With PBE0-D3(BJ)/SMD//B3LYP-D4 with no outer waters, we obtain for the complexation equilibrium [Ca(H$_{2}$O)$_{9}$]²⁺(aq) + C$_{6}$H$_{5}$O$_{7}$³⁻(aq) ⇌ [Ca(C$_{6}$H$_{5}$O$_{7}$)(H$_{2}$O)$_{5}$]⁻(aq) + 4 H$_{2}$O (ligand, in any protonation state: citrate) (remark: the same calculation in ωB97M-V/SMD missed its lab check; the method's mean absolute error on like measurements is 8.8 log units) a binding constant expressed as log10 K at 25 °C of 17.8. With PBE0-D3(BJ)/SMD//B3LYP-D4 with no outer waters, we obtain for [Au(H$_{2}$O)$_{4}$]³⁺ + C$_{6}$H$_{5}$N$_{3}$ ⇌ [Au(C$_{6}$H$_{5}$N$_{3}$)(H$_{2}$O)$_{3}$]³⁺ + H$_{2}$O in water (ligand, in any protonation state: benzotriazole) (remark: the same calculation in ωB97M-V/SMD missed its lab check; the method's mean absolute error on like measurements is 8.8 log units) a binding constant expressed as log10 K at 25 °C of 13.8. With LC-ωPBE-D3(BJ)/SMD//B3LYP-D4 with no outer waters, we obtain for the aqueous equilibrium [Co(H2O)6]²⁺ + C3H3N2⁻ ⇌ [Co(C3H4N2)(OH)(H2O)4]⁺ + H2O (ligand, in any protonation state: imidazole) (remark: the same calculation in ωB97M-V/SMD missed its lab check; the method's mean absolute error on like measurements is 8.8 log units) a binding constant expressed as log10 K at 25 °C of 13.1. With ωB97M-V/SMD//B3LYP-D4 with 12 explicit outer waters, we obtain for the aqueous equilibrium [Pt(H2O)4]²⁺ + C2O4²⁻ ⇌ [Pt(C2O4)(H2O)2] + 2 H2O (ligand, in any protonation state: oxalate) (remark: this method missed its lab check; the method's mean absolute error on like measurements is 1.8 log units) a binding constant expressed as log10 K at 25 °C of 10.2 and a standard Gibbs free energy change for the reaction at 25 °C of -58.1 kJ/mol. With PBE0-D3(BJ)/SMD//B3LYP-D4 with no outer waters, we obtain for the aqueous equilibrium [Ni(H2O)6]²⁺ + C4H13N3 ⇌ [Ni(C4H13N3)(H2O)3]²⁺ + 3 H2O (ligand, in any protonation state: diethylenetriamine) (remark: the same calculation in ωB97M-V/SMD missed its lab check; the method's mean absolute error on like measurements is 8.8 log units) a binding constant expressed as log10 K at 25 °C of 22.8. With ωB97M-V/C-PCM//B3LYP-D4 with no outer waters, we obtain for the formation of [Ru(HS)(H$_{2}$O)$_{5}$]²⁺ from [Ru(H$_{2}$O)$_{6}$]³⁺ and HS⁻ in aqueous solution with release of H$_{2}$O (ligand, in any protonation state: sulfide) (remark: the same calculation in ωB97M-V/SMD missed its lab check) a binding constant expressed as log10 K at 25 °C of 30.7. With PBE0-D3(BJ)/SMD//B3LYP-D4 with no outer waters, we obtain for the aqueous equilibrium [AuBr2(H2O)2]⁺ + Br⁻ ⇌ [AuBr3(H2O)] + H2O (remark: the same calculation in ωB97M-V/SMD missed its lab check; the method's mean absolute error on like measurements is 8.8 log units) a binding constant expressed as log10 K at 25 °C of 20.9. Calculations on the aqueous equilibrium [Pb(H2O)6]²⁺ + SO4²⁻ ⇌ [Pb(SO4)(H2O)3] + 3 H2O (ligand, in any protonation state: sulfate) with PBE0-D3(BJ)/SMD//B3LYP-D4 with 12 explicit outer waters (remark: the same calculation in ωB97M-V/SMD missed its lab check; the method's mean absolute error on like measurements is 2.2 log units) yield a binding constant expressed as log10 K at 25 °C of 4.6. With r2SCAN-D4/SMD//B3LYP-D4 with no outer waters, we obtain for the ligand substitution [Al(H$_{2}$O)$_{6}$]³⁺ + C$_{3}$H$_{6}$NO$_{3}$⁻ → [Al(C$_{3}$H$_{6}$NO$_{3}$)(H$_{2}$O)$_{4}$]²⁺ + 2 H$_{2}$O in water (ligand, in any protonation state: L-serinate) (remark: the same calculation in ωB97M-V/SMD missed its lab check; the method's mean absolute error on like measurements is 8.8 log units) a binding constant expressed as log10 K at 25 °C of 19.2. With DLPNO-CCSD(T)/CBS//B3LYP-D4 plus ωB97M-V/SMD solvation with no outer waters, we obtain for the aqueous equilibrium [Ru(NH2OH)(H2O)5]²⁺ + NH2OH ⇌ [Ru(NH2OH)2(H2O)4]²⁺ + H2O (ligand, in any protonation state: hydroxylamine) (remark: the same calculation in ωB97M-V/SMD missed its lab check; the method's mean absolute error on like measurements is 9.5 log units) a binding constant expressed as log10 K at 25 °C of 8.8. Calculations on the aqueous equilibrium [Co(HO2)2(H2O)3] + HO2⁻ ⇌ [Co(HO2)3(H2O)3]⁻ (ligand, in any protonation state: peroxide) with ωB97M-V/SMD//B3LYP-D4 with 12 explicit outer waters (remark: this method missed its lab check; the method's mean absolute error on like measurements is 1.8 log units) yield a binding constant expressed as log10 K at 25 °C of 5.6 and a standard Gibbs free energy change for the reaction at 25 °C of -32.1 kJ/mol. With PBE0-D3(BJ)/SMD//B3LYP-D4 with 12 explicit outer waters, we obtain for [Ni(NH$_{3}$)$_{4}$(H$_{2}$O)$_{2}$]²⁺(aq) + NH$_{3}$(aq) ⇌ [Ni(NH$_{3}$)$_{5}$(H$_{2}$O)]²⁺(aq) + H$_{2}$O (remark: the same calculation in ωB97M-V/SMD missed its lab check; the method's mean absolute error on like measurements is 2.2 log units) a binding constant expressed as log10 K at 25 °C of 4.4. With LC-ωPBE-D3(BJ)/SMD//B3LYP-D4 with no outer waters, we obtain for the aqueous equilibrium [Cd(HO2)2(H2O)4] + HO2⁻ ⇌ [Cd(HO2)3(H2O)2]⁻ + 2 H2O (ligand, in any protonation state: peroxide) (remark: the same calculation in ωB97M-V/SMD missed its lab check; the method's mean absolute error on like measurements is 8.8 log units) a binding constant expressed as log10 K at 25 °C of 7.5. Calculations on the formation of the neutral complex [Cu(C$_{4}$H$_{2}$O$_{4}$)(H$_{2}$O)$_{3}$] from [Cu(H$_{2}$O)$_{6}$]²⁺ and C$_{4}$H$_{2}$O$_{4}$²⁻ with release of 3 H$_{2}$O in aqueous solution (ligand, in any protonation state: maleate) with PBE0-D3(BJ)/SMD//B3LYP-D4 with 12 explicit outer waters (remark: the same calculation in ωB97M-V/SMD missed its lab check; the method's mean absolute error on like measurements is 2.2 log units) yield a binding constant expressed as log10 K at 25 °C of 7.9. Calculations on [Cu(H$_{2}$O)$_{6}$]²⁺(aq) + CH$_{4}$N$_{2}$O(aq) ⇌ [Cu(CH$_{4}$N$_{2}$O)(H$_{2}$O)$_{5}$]²⁺(aq) + H$_{2}$O (ligand, in any protonation state: urea) with ωB97M-V/SMD//B3LYP-D4 with 12 explicit outer waters (remark: this method missed its lab check; the method's mean absolute error on like measurements is 1.8 log units) yield a binding constant expressed as log10 K at 25 °C of 0.8 and a standard Gibbs free energy change for the reaction at 25 °C of -4.3 kJ/mol. Calculations on [Ni(H$_{2}$O)$_{6}$]²⁺ + Br⁻ = [NiBr(H$_{2}$O)$_{5}$]⁺ + H$_{2}$O in aqueous solution with ωB97M-V/SMD//B3LYP-D4 with no outer waters (remark: this method missed its lab check; the method's mean absolute error on like measurements is 8.1 log units) yield a binding constant expressed as log10 K at 25 °C of 6.6 and a standard Gibbs free energy change for the reaction at 25 °C of -37.7 kJ/mol. Calculations on ligand substitution in aqueous medium according to [Co(C$_{2}$H$_{4}$NO$_{2}$)(H$_{2}$O)$_{4}$]⁺ + C$_{2}$H$_{4}$NO$_{2}$⁻ → [Co(C$_{2}$H$_{4}$NO$_{2}$)$_{2}$(H$_{2}$O)$_{2}$] + 2 H$_{2}$O (ligand, in any protonation state: glycinate) with r2SCAN-D4/SMD//B3LYP-D4 with no outer waters (remark: the same calculation in ωB97M-V/SMD missed its lab check; the method's mean absolute error on like measurements is 8.8 log units) yield a binding constant expressed as log10 K at 25 °C of 9.9. Calculations on the binding of C$_{4}$H$_{4}$O$_{5}$²⁻ to [Ga(H$_{2}$O)$_{6}$]³⁺ in water to give [Ga(C$_{4}$H$_{4}$O$_{5}$)(H$_{2}$O)$_{3}$]⁺ and 3 H$_{2}$O (ligand, in any protonation state: L-malate) with r2SCAN-D4/SMD//B3LYP-D4 with no outer waters (remark: the same calculation in ωB97M-V/SMD missed its lab check; the method's mean absolute error on like measurements is 8.8 log units) yield a binding constant expressed as log10 K at 25 °C of 23.7. Calculations on the reaction [Cd(H$_{2}$O)$_{7}$]²⁺ + C$_{3}$H$_{4}$N$_{2}$ ⇌ [Cd(C$_{3}$H$_{4}$N$_{2}$)(H$_{2}$O)$_{5}$]²⁺ + 2 H$_{2}$O in aqueous solution (ligand, in any protonation state: pyrazole) with ωB97M-V/SMD//B3LYP-D4 with 12 explicit outer waters plus a DLPNO-CCSD(T) correction found without them (remark: the same calculation in ωB97M-V/SMD missed its lab check; the method's mean absolute error on like measurements is 2.3 log units) yield a binding constant expressed as log10 K at 25 °C of 4.1. With PBE0-D3(BJ)/SMD//B3LYP-D4 with no outer waters, we obtain for the formation of the neutral complex [Fe(C$_{2}$O$_{4}$)(H$_{2}$O)$_{4}$] from [Fe(H$_{2}$O)$_{6}$]²⁺ and C$_{2}$O$_{4}$²⁻ with release of 2 H$_{2}$O in aqueous solution (ligand, in any protonation state: oxalate) (remark: the same calculation in ωB97M-V/SMD missed its lab check; the method's mean absolute error on like measurements is 8.8 log units) a binding constant expressed as log10 K at 25 °C of 13.4. With PBE0-D3(BJ)/SMD//B3LYP-D4 with 12 explicit outer waters, we obtain for the aqueous-phase ligand substitution [Hg(H$_{2}$O)$_{6}$]²⁺ + C$_{2}$H$_{4}$NO$_{2}$⁻ → [Hg(C$_{2}$H$_{5}$NO$_{2}$)(OH)(H$_{2}$O)]⁺ + 4 H$_{2}$O (ligand, in any protonation state: glycinate) (remark: the same calculation in ωB97M-V/SMD missed its lab check; the method's mean absolute error on like measurements is 2.2 log units) a binding constant expressed as log10 K at 25 °C of 11.7. Calculations on the formation of the neutral complex [Zn(C$_{2}$O$_{4}$)(H$_{2}$O)$_{4}$] from [Zn(H$_{2}$O)$_{6}$]²⁺ and C$_{2}$O$_{4}$²⁻ with release of 2 H$_{2}$O in aqueous solution (ligand, in any protonation state: oxalate) with ωB97M-V/SMD//B3LYP-D4 with 12 explicit outer waters plus a DLPNO-CCSD(T) correction found without them (remark: the same calculation in ωB97M-V/SMD missed its lab check; the method's mean absolute error on like measurements is 2.3 log units) yield a binding constant expressed as log10 K at 25 °C of 7.8. Calculations on the conversion of [Cu(C$_{2}$H$_{4}$NO$_{2}$)(H$_{2}$O)] to [Cu(C$_{2}$H$_{4}$NO$_{2}$)$_{2}$]⁻ in water by uptake of one C$_{2}$H$_{4}$NO$_{2}$⁻ anion and loss of H$_{2}$O (ligand, in any protonation state: glycinate) with r2SCAN-D4/SMD//B3LYP-D4 with 12 explicit outer waters (remark: the same calculation in ωB97M-V/SMD missed its lab check; the method's mean absolute error on like measurements is 1.9 log units) yield a binding constant expressed as log10 K at 25 °C of 4.1. Calculations on the ligand substitution [Bi(H$_{2}$O)$_{8}$]³⁺ + C$_{5}$H$_{7}$O$_{2}$⁻ → [Bi(C$_{5}$H$_{7}$O$_{2}$)(H$_{2}$O)$_{6}$]²⁺ + 2 H$_{2}$O in water (ligand, in any protonation state: acetylacetonate) with PBE0-D3(BJ)/SMD//B3LYP-D4 with no outer waters (remark: the same calculation in ωB97M-V/SMD missed its lab check; the method's mean absolute error on like measurements is 8.8 log units) yield a binding constant expressed as log10 K at 25 °C of 18.5. Calculations on [VO(H$_{2}$O)$_{5}$]²⁺ + F⁻ = [VOF(H$_{2}$O)$_{4}$]⁺ + H$_{2}$O in aqueous solution with ωB97M-V/C-PCM//B3LYP-D4 with no outer waters (remark: the same calculation in ωB97M-V/SMD missed its lab check) yield a binding constant expressed as log10 K at 25 °C of 26.1. Calculations on the complex-formation equilibrium Ce(C$_{2}$O$_{4}$)(H$_{2}$O)$_{6}$⁺ + C$_{2}$O$_{4}$²⁻ = Ce(C$_{2}$O$_{4}$)$_{2}$(H$_{2}$O)$_{4}$⁻ + 2 H$_{2}$O in aqueous medium (ligand, in any protonation state: oxalate) with PBE0-D3(BJ)/SMD//B3LYP-D4 with 12 explicit outer waters (remark: the same calculation in ωB97M-V/SMD missed its lab check; the method's mean absolute error on like measurements is 2.2 log units) yield a binding constant expressed as log10 K at 25 °C of 3.2. Calculations on ligand substitution in aqueous medium according to [Co(NO$_{3}$)(H$_{2}$O)$_{5}$]⁺ + NO$_{3}$⁻ → [Co(NO$_{3}$)$_{2}$(H$_{2}$O)$_{3}$] + 2 H$_{2}$O (ligand, in any protonation state: nitrate) with r2SCAN-D4/SMD//B3LYP-D4 with no outer waters (remark: the same calculation in ωB97M-V/SMD missed its lab check; the method's mean absolute error on like measurements is 8.8 log units) yield a binding constant expressed as log10 K at 25 °C of 1.9. With ωB97M-V/SMD//B3LYP-D4 with 12 explicit outer waters plus a DLPNO-CCSD(T) correction found without them, we obtain for the aqueous equilibrium [Pd(H2O)4]²⁺ + C3H3N2⁻ ⇌ [Pd(C3H4N2)(OH)(H2O)2]⁺ + H2O (ligand, in any protonation state: pyrazole) (remark: the same calculation in ωB97M-V/SMD missed its lab check; the method's mean absolute error on like measurements is 2.3 log units; a structure keeps a stray imaginary mode) a binding constant expressed as log10 K at 25 °C of 21.8. Calculations on the reaction [Co(H$_{2}$O)$_{6}$]²⁺ + C$_{2}$H$_{6}$O$_{2}$ ⇌ [Co(C$_{2}$H$_{6}$O$_{2}$)(H$_{2}$O)$_{4}$]²⁺ + 2 H$_{2}$O in aqueous solution (ligand, in any protonation state: ethylene glycol) with r2SCAN-D4/SMD//B3LYP-D4 with no outer waters (remark: the same calculation in ωB97M-V/SMD missed its lab check; the method's mean absolute error on like measurements is 8.8 log units) yield a binding constant expressed as log10 K at 25 °C of 0.4. Calculations on [Ir(NH$_{3}$)$_{5}$(H$_{2}$O)]³⁺ + NH$_{3}$ ⇌ [Ir(NH$_{3}$)$_{6}$]³⁺ + H$_{2}$O in water with LC-ωPBE-D3(BJ)/SMD//B3LYP-D4 with no outer waters (remark: the same calculation in ωB97M-V/SMD missed its lab check; the method's mean absolute error on like measurements is 8.8 log units) yield a binding constant expressed as log10 K at 25 °C of 12.3. With ωB97M-V/SMD//B3LYP-D4 with no outer waters, we obtain for the aqueous equilibrium [Au(H2O)2]⁺ + C6H5N3 ⇌ [Au(C6H5N3)(H2O)]⁺ + H2O (ligand, in any protonation state: benzotriazole) (remark: this method missed its lab check; the method's mean absolute error on like measurements is 8.1 log units) a binding constant expressed as log10 K at 25 °C of 9.2 and a standard Gibbs free energy change for the reaction at 25 °C of -52.6 kJ/mol. With r2SCAN-D4/SMD//B3LYP-D4 with 12 explicit outer waters, we obtain for the aqueous equilibrium [Sc(H2O)7]³⁺ + H2PO4⁻ ⇌ [Sc(H2PO4)(H2O)5]²⁺ + 2 H2O (ligand, in any protonation state: phosphate) (remark: the same calculation in ωB97M-V/SMD missed its lab check; the method's mean absolute error on like measurements is 1.9 log units) a binding constant expressed as log10 K at 25 °C of 3.7.